Computed values

r²SCAN+rVV10 gives Cs3Ce3SnS8 (cesium cerium tin sulfide) [#166] a magnetic polarization J of 0.059 T and a spin polarisation at the Fermi level of 89 %.
DFT-r2SCAN gives MgTa3Ru4 [Pmmm] a magnetic polarization J of 0.009 T and a spin polarisation at the Fermi level of 11 %.